DFT results

InP (F-43m), Al_In at the In core of the 30° Shockley partial dislocation, Burgers vector 1/6⟨112⟩, line along ⟨110⟩, glide plane (111), core structure: glide set, with its core atoms paired along the line, one defect per 16.7 Å of line by HSE06 on r2SCAN geometries (remark: not checked against measurements) -> lowest-formation-energy charge state in the dislocation core, EF − EV = 65% of Eg 0.00 e, ground-state charge of the defect in bulk material away from the dislocation, Fermi level 65% of the gap above the valence band edge 0.00 e
interstitial Ru in amorphous SnO2, Fermi level at the middle of the band gap by PBEsol on r2SCAN geometries (remark: not checked against measurements; a learned potential made the glass; the cell was lower at charge +1, +2, +3 and +4, which isn't counted; charge or spin leaves the guest in some cells) -> charge state with the lowest formation energy 0.00 e
GaAs (F-43m), Si on As's site at the As core of the perfect 60° dislocation, Burgers vector 1/2⟨110⟩, line along ⟨110⟩, glide plane (111), core structure: glide set, with a 5/7 ring and a single period, one defect per 16.0 Å of line by HSE06 on r2SCAN geometries (remark: not checked against measurements) -> thermodynamically stable defect charge state at the core, midgap Fermi level 1 e, lowest-formation-energy charge state in the bulk crystal, EF at midgap -1 e
SiC (P63mc), C vacancy at the C-type core of the Frank partial of vacancy character, 4H polytype, b = 1/4[0001], u = ⟨11-20⟩, stacking-fault plane (0001), lowest-energy core model found, linear defect density 1 per 12.3 Å by HSE06 on r2SCAN geometries (remark: not checked against measurements) -> thermodynamically stable defect charge state at the core, midgap Fermi level 0.00 e, lowest-formation-energy charge state in the bulk crystal, EF at midgap 2 e, Fermi level above the bulk VBM at which the defect at the core changes between charge states +1 and 0 1.00 eV, Fermi level above the bulk VBM at which the defect in the bulk changes between charge states +2 and +1 1.66 eV, Fermi level above the bulk VBM at which the defect in the bulk changes between charge states +1 and 0 1.70 eV, Fermi level above the bulk VBM at which the defect in the bulk changes between charge states 0 and -2 2.74 eV
GaP (F-43m), indium replacing gallium at the phosphorus core of the Lomer edge dislocation, Burgers vector 1/2⟨110⟩, line along ⟨110⟩, glide plane (001), core structure: 5/7 ring, one defect per 15.4 Å of line by HSE06 on r2SCAN geometries (remark: not checked against measurements; the crystal between the cell's cores is strongly sheared) -> thermodynamically stable defect charge state at the core, midgap Fermi level 0.00 e, lowest-formation-energy charge state in the bulk crystal, EF at midgap 0.00 e
CdTe (F-43m), missing tellurium atom in the tellurium-terminated core of the 30° Shockley partial, Burgers vector 1/6⟨112⟩ on the (111) glide plane, line ∥ ⟨110⟩, lowest core energy found, defect spacing 18.5 Å along the line by HSE06 on r2SCAN geometries (remark: not checked against measurements) -> lowest-formation-energy charge state in the dislocation core, EF − EV = 57% of Eg 2 e, ground-state charge of the defect in bulk material away from the dislocation, Fermi level 57% of the gap above the valence band edge 2 e, Fermi level above the bulk VBM at which the defect in the bulk changes between charge states +2 and 0 1.12 eV
interstitial Ca in a-SiCN:H with 21 at.% H, Fermi level at the middle of the band gap by r2SCAN meta-GGA (remark: not checked against measurements; the glass is a bond-switching model; no lower charge was tried; the guest binds to a flaw of the glass in some cells) -> charge state with the lowest formation energy 0.00 e
Si (Fd-3m), Cr on Si's site at the Lomer edge dislocation, Burgers vector 1/2⟨110⟩, line along ⟨110⟩, glide plane (001), core structure: 5/7 ring, one defect per 15.4 Å of line by HSE06 on r2SCAN geometries (remark: not checked against measurements; the crystal between the cell's cores is strongly sheared) -> thermodynamically stable defect charge state at the core, midgap Fermi level -1 e, lowest-formation-energy charge state in the bulk crystal, EF at midgap 0.00 e, Fermi level above the bulk VBM at which the defect in the bulk changes between charge states 0 and -1 0.88 eV
interstitial Ge in organosilicate glass (SiCOH) with CH2 making up a quarter of the inter-silicon bridges, Fermi level at the middle of the band gap by DD-PBE0 on r2SCAN geometries (remark: not checked against measurements; the glass is a bond-switching model; no lower charge was tried) -> charge state with the lowest formation energy 0.00 e
extra La atom in amorphous SiOₓ with x = 1.75, Fermi level at the middle of the band gap by DD-PBE0 on r2SCAN geometries (remark: not checked against measurements; the glass is a bond-switching model) -> charge state with the lowest formation energy 1 e